Simulation summary

- rhombohedral Cu₅AuCl₆ (#146): LDA (remark: doubtful: it relaxed to a cell whose proportions differ from the given one's by over 8%) volume 17.5 Å³/atom
- hexagonal AlS (#186): PBE+D3(BJ) computed smallest direct gap 2.411 eV